First-principles data

Within PBEsol, In2MoO6 (No. 121) is found to have a calculated E_g^dir of 2.332 eV.

Within r2SCAN, ordered In0.4Al0.6P0.2As0.8 (No. 44) is found to have a calculated E_g^dir of 1.565 eV.